With r²SCAN, we obtain for Si: silicon with 2 C and 2 O added, structure 5b5c28 an energy difference ΔE with respect to the starting configuration of -0.36 eV.